* As2 Hf1 Ir2 Zr1 (space group P4̄m2): HSE06 mixing enthalpy with respect to F4̄3m ZrIrAs and F4̄3m HfIrAs -1.125 meV per atom